{"compound": "Ga4InSb5", "space_group": "Imm2", "method": "HSE06", "cell volume per atom [Å^3/atom]": 30}
{"compound": "ordered In0.5Al0.5N", "space_group": "R-3m", "system": "biaxial ε_∥ = -0.8%, (11-20) plane", "method": "PET-MAD-S 1.6+D3(BJ) (machine-learned potential)", "cell volume per atom [Å^3/atom]": 10}
{"compound": "ordered Cd0.5Hg0.5Te", "space_group": "P-4m2", "system": "superlattice, 4/4 stacking", "method": "r2SCAN+D3(BJ)+SOC", "cell volume per atom [Å^3/atom]": 35}
{"compound": "Rh2ZnGe", "space_group": "Fm-3m", "method": "PBEsol", "cell volume per atom [Å^3/atom]": 13}